[r2SCAN meta-GGA] (11-20)-oriented HfZrSbAs surface (P-6m2, hexagonal), 9.7 Å thick: density of states within about 0.2 eV of the Fermi level = 0.453 states/eV per atom
[r2SCAN meta-GGA] (110)-oriented TaNb4Mo5 surface (P4/mmm, tetragonal), 6.8 Å thick: density of states within about 0.2 eV of the Fermi level = 1.113 states/eV per atom
[vdW-DF-C09] (110)-oriented FeCo5 surface (P4/mmm, tetragonal), 3.5 Å thick: density of states within about 0.2 eV of the Fermi level = 1.372 states/eV per atom, spin polarisation near the Fermi level = -70.14 %, largest spin moment on one atom = 2.891 μB
[BEEF-vdW] (101)-oriented Fe2CoB2 surface (P4/mbm, tetragonal), 3.8 Å thick: density of states within about 0.2 eV of the Fermi level = 0.826 states/eV per atom, spin polarisation near the Fermi level = -31.70 %, largest spin moment on one atom = 2.297 μB
[r2SCAN meta-GGA] (100)-oriented UCuPO surface (P4/nmm, tetragonal), 5.6 Å thick: density of states within about 0.2 eV of the Fermi level = 0.250 states/eV per atom, spin polarisation near the Fermi level = 40.19 %, largest spin moment on one atom = 2.140 μB
[r2SCAN+SOC] (100)-oriented Np surface (P4/nmm, tetragonal), 6.8 Å thick: density of states within about 0.2 eV of the Fermi level = 2.863 states/eV per atom
[HSE06 hybrid DFT] (0001)-oriented Rh2Cu2Zn3 surface (R-3m, rhombohedral), 18.1 Å thick: density of states within about 0.2 eV of the Fermi level = 0.334 states/eV per atom
[DFT (PBEsol)] LaTaSi3, (11-20) film, ~9 Å thick, indexed on the ordered crystal's axes, outermost Si replaced by Ga: density of states within about 0.2 eV of the Fermi level = 0.616 states/eV per atom
[HSE06 hybrid DFT] La2Pd6B (R-3m), (0001) surface, 5.1 Å film: density of states within about 0.2 eV of the Fermi level = 0.318 states/eV per atom
[DFT (PBEsol)] Hf6ZrTi2 (P6/mmm), (10-10) surface, 4.2 Å film: density of states within about 0.2 eV of the Fermi level = 2.099 states/eV per atom
[DFT (PBEsol)] CoPtSe4 (P2/m, monoclinic), sheet, 1L: density of states within about 0.2 eV of the Fermi level = 0.816 states/eV per atom
[BEEF-vdW] MoCoNi2, (001) film, film thickness ca. 8 Å, {0001} surface in the underlying hexagonal setting, Pt substitution at the outermost Co positions: density of states within about 0.2 eV of the Fermi level = 0.816 states/eV per atom